DFT (r2SCAN) gives a Zr-site vacancy (V$_\text{Zr}$) in ordered Hf$_{0.5}$Zr$_{0.5}$O$_{2}$ (Pc) (overall spin moment 0 μB when the defect charge is -2, 1 μB when it is -3, metastable arrangement when it is -3) (remark: one charge is never the lowest (negative U); one vibration describes it poorly; the host also self-traps holes; from an extrapolated curve; such barriers missed their lab check, and real ones can be far lower) a classical capture barrier from the configuration-coordinate curves (hole capture at charge -3) of 0.23 eV.
r2SCAN-D4//ωB97X-D3(BJ) gives the gas-phase oxidative addition MoCp2 + CH4 → MoH(CH3)Cp2 (remark: the same calculation in ωB97M-V missed its lab check on transition metals' reaction enthalpies) a reaction enthalpy at 298 K of -25.0 kJ/mol.
DFT (r2SCAN) gives an O vacancy holding one H in amorphous In-Ga oxide (In:Ga = 1:2) (q = +1, d(H–Ga) = 1.63 Å, 1.74 Å, d$_{min}$(H···O) = 2.28 Å) (remark: a learned potential made the glass; this method's wavenumbers just missed their lab check) a highest harmonic wavenumber of H of 1786 cm-1 and a Bader charge of H of -0.48 e.
DD-r2SCAN predicts that a F–vacancy defect pair (F$_\text{O}$–V$_\text{Ge}$) in tetragonal germanium(IV) oxide (most stable geometry for each charge state) (remark: not checked against measurements) has a relaxation volume (charge -3, Fermi level at the valence band top) of 7.4 Å³, a relaxation volume (charge -3, Fermi level at the conduction band bottom) of -17.7 Å³, a slope of the formation energy with tensile biaxial strain in the (001) plane (charge -3, Fermi level at the valence band top) of -250 meV/% and a slope of the formation energy with tensile strain under uniaxial stress along [100] (charge -3, Fermi level at the valence band top) of -65 meV/%.
DFT (r2SCAN) predicts that a Zn atom (with a share of the trapped electrons; neighbours O at 2.00, 2.18 and 2.19 Å; nearest metal In at 2.56 Å; 1.62 Å from the defect) at an O vacancy holding one H (charge -1; as H on metal; the missing O was bonded to 1 In and 2 Zn; nearest metals Zn at 1.6 Å, Zn at 1.9 Å, In at 2.0 Å, Zn at 3.0 Å and Zn at 3.1 Å) in a-InGaZnO (In:Ga:Zn = 1:1:2) (remark: a learned potential made the glass; it may ionize in a larger cell; metals trap two of the electrons, and in HSE06 such forms are almost never as stable as charge +1) has a gain of s electrons in the atom's sphere (relative to the same atom without the defect) of 0.07.
B2GP-PLYP-D3(BJ)//ωB97X-D3(BJ) predicts that the gas-phase bond fission of PFCl$_{2}$ yielding PCl$_{2}$ + F (remark: not checked against measurements) has a bond dissociation energy at 0 K of 4.91 eV.
scalar-relativistic CCSD(T) gives a single gas-phase pair of neutral He and Ge atoms (lowest-energy state found, with respect to the isolated atoms) (remark: not checked against measurements) an interaction energy (0.07 Å apart) of 7811.9 eV, an interaction energy (0.1 Å apart) of 4582.5 eV, an interaction energy (0.125 Å apart) of 3201.3 eV, an interaction energy (0.15 Å apart) of 2336.0 eV, an interaction energy (0.2 Å apart) of 1339.8 eV and an interaction energy (0.25 Å apart) of 823.5 eV.
PBE0-D3(BJ)//ωB97X-D3(BJ) predicts that the gas-phase ion-pair formation e⁻ + OEt → C2H5⁺ + O⁻ + e⁻ (parent molecule: ethoxyl radical) (remark: not checked against measurements; a structure keeps a stray imaginary mode) has a thermochemical threshold energy at 0 K of 10.79 eV.
scalar-relativistic LDA gives an isolated pair of neutral H and Sr atoms (lowest electronic state found, relative to the separate atoms) (remark: not checked against measurements) an interaction energy (0.6 Å apart) of 65.03 eV, an interaction energy (0.7 Å apart) of 40.46 eV, an interaction energy (0.8 Å apart) of 26.15 eV, an interaction energy (0.9 Å apart) of 17.17 eV, an interaction energy (1 Å apart) of 11.29 eV and an interaction energy (1.1 Å apart) of 7.318 eV.
r2SCAN ΔSCF on r2SCAN+rVV10 geometries gives a C atom (in C2H5Zn; bonded to 3 H and C) of the adsorbed product of the step ZnEt2 → ZnEt* + Et* on pristine ruthenium (0001) substrate (θ = 0.99 nm⁻²) (remark: its lab check passed, but had no case like this; the product may have lower forms; a charge-transfer final state, so the main line may lie higher) a core-level C 1s binding energy (from the Fermi level, calibrated to one measured line) of 284.11 eV.
DD-PBE0 on HSE06 geometries gives Sb substituting for Zn (Sb$_\text{Zn}$) in wurtzite zinc monoxide (P6$_{3}$mc) (charge +2, spin 1/2, about C3v symmetry, nucleus: Zn with 4 O at 1.93 to 2.09 Å, 3.35 Å from the atom with the most spin, mean of 3 alike) (remark: this charge is never the stable one) a quadrupole coupling eQVzz/h of ⁶⁷Zn of 23.0 MHz and a net spin on the atom (in its Voronoi cell) of 0.003 electrons.
B2GP-PLYP-D3(BJ)//ωB97X-D3(BJ) predicts that gaseous C2F4 (name: tetrafluoroethylene) has a vertical ionization energy of 10.47 eV and an adiabatic ionization energy of 9.87 eV.